Computed values

At the r²SCAN level, the Pt-Au-Al compound Pt2AuAl2 [P4/mbm, no. 127] shows a Pt-site Vzz of -9.83 ×10²¹ V/m², an electric field gradient asymmetry η at the platinum nucleus of 0.86, an Au-site Vzz of 10.1 ×10²¹ V/m², an electric field gradient asymmetry η at the gold nucleus of 0.00, a size of the Au NMR quadrupolar coupling CQ of 134 MHz and a frequency of the uppermost Au NQR line of 66.9 MHz.

At the r²SCAN level, neodymium iridium phosphide (NdIrP) [I41md, no. 109] shows an Ir-site Vzz of 39.2 ×10²¹ V/m², an electric field gradient asymmetry η at the iridium nucleus of 0.19, a size of the Ir NMR quadrupolar coupling CQ of 773 MHz, a frequency of the uppermost Ir NQR line of 389 MHz and an electric field gradient asymmetry η at the phosphorus nucleus of 0.53.

At the r2SCAN+rVV10 level, the Cs-Pt-Bi compound Cs5PtBi2 [R-3m, no. 166] shows a Pt-site Vzz of -27.8 ×10²¹ V/m² and an electric field gradient asymmetry η at the platinum nucleus of 0.00.

At the r²SCAN level, V14MoAu [P4/mmm] shows an Au-site Vzz of 1.94 ×10²¹ V/m² and an electric field gradient asymmetry η at the gold nucleus of 0.67.

At the r²SCAN level, CaPt6Ga12 [R-3m] shows a Pt-site Vzz of -5.01 ×10²¹ V/m² and an electric field gradient asymmetry η at the platinum nucleus of 0.43.

At the r²SCAN level, Sc4AuPSe2 [P2/m, no. 10] shows an Au-site Vzz of -14.5 ×10²¹ V/m², an electric field gradient asymmetry η at the gold nucleus of 0.96, a size of the Au NMR quadrupolar coupling CQ of 192 MHz and a frequency of the uppermost Au NQR line of 110 MHz.

According to r2SCAN+rVV10, silver mercury tin sulfide (Ag2HgSnS4) [Pmn21, no. 31] has a Hg-site Vzz of -4.93 ×10²¹ V/m², an electric field gradient asymmetry η at the mercury nucleus of 0.85, a size of the Hg NMR quadrupolar coupling CQ of 46.2 MHz and a frequency of the uppermost Hg NQR line of 25.7 MHz.

According to r²SCAN, sodium barium iridium oxide (NaBa3Ir2O9) [P63/mmc, no. 194] has an Ir-site Vzz of -14.7 ×10²¹ V/m² and an electric field gradient asymmetry η at the iridium nucleus of 0.00.